PBE0-D3(BJ)/SMD//B3LYP-D4 run on the aqueous cleavage of the Hf-N bond of Hf(NH2)3-NHHf(NH2)3 (a cluster model of a nitrogen-rich nitride of Hf) by H2O2 (keeping its O-O bond), 3 further explicit waters, etchant at 1 mol/L, an alternative to the lowest path found, a path on which the metal first binds the new group (remark: this method missed its lab check; the metal has fewer neighbors than in many solids, so may react far more easily than its film; the metal may hold too few waters; ωB97M-V's barriers on metals are below measured ones; forms with a further bridge, which can be much lower, were left out) finished: ΔG‡ at 25 °C (maximum rise in G from the reactants or any prior minimum) = 52.2 kJ/mol
r2SCAN run on amorphous phase of In-Ga-Zn-O with 1:4:1 cation stoichiometry, H atom (neighbours In at 1.86 Å (which has 5 O), In at 1.99 Å (5 O); nearest O at 2.59 and 2.77 Å) at interstitial H (charge -1; as H on metal; nearest metals In at 1.9 Å, In at 2.0 Å, Zn at 2.8 Å, In at 2.9 Å and Ga at 3.2 Å) (remark: such values missed their lab check, which had only other elements; a learned potential made the glass; usually not the lowest form at this charge) finished: ²H quadrupole coupling C_Q (eQV_zz/h) = 0.048 MHz, electric-field-gradient (EFG) asymmetry η = 0.44